DFT results

Q: What does r2SCAN+D3(BJ)-ATM give for rhombohedral GaScMg₃O₆ in R3m?
A: The me* is 0.52 mₑ.